Task: estimate the scalar-relativistic ωB97M-V result for an isolated pair of neutral Se and Ir atoms (lowest electronic state found, head-on collision, by centre-of-mass energy) (remark: not checked against measurements).
Answer: distance of closest approach (at 300 eV) 0.921 Å, distance of closest approach (at 1000 eV) 0.682 Å and distance of closest approach (at 3000 eV) 0.505 Å

Task: estimate the scalar-relativistic r2SCAN result for the Se + Cd system (two neutral atoms in free space) (b = 0 trajectory on the lowest electronic state found, as a function of relative translational energy) (remark: not checked against measurements).
Answer: distance of closest approach (at 1 eV) 1.930 Å, distance of closest approach (at 3 eV) 1.820 Å, distance of closest approach (at 10 eV) 1.622 Å, distance of closest approach (at 30 eV) 1.392 Å, distance of closest approach (at 100 eV) 1.126 Å and distance of closest approach (at 300 eV) 0.898 Å